r2SCAN+rVV10 predicts that a shorted capacitor of polar (Pca21) Hf0.5Zr0.5O2 (001) between O-ended RuO2(100) electrodes (8 cation planes thick, ordered alloy, rutile RuO2 strained to fit the film, abrupt single-domain model, polarization counted from cubic fluorite, with 1/2 O added and 1/2 H added for each outermost cation at its top interface, polarized toward the top interface, at the interface that the polarization points away from) (remark: not checked against measurements) has a Zr(film)–O(electrode) contacts per unit interface area of 5.0 per nm², a closest Zr(film)···O(electrode) contact of 2.18 Å, an average Zr(film)–O(electrode) contact distance of 2.36 Å, a Zr(film)–Ru(electrode) contacts per unit interface area of 7.6 per nm², a closest Zr(film)···Ru(electrode) contact of 2.97 Å and an average Zr(film)–Ru(electrode) contact distance of 3.39 Å.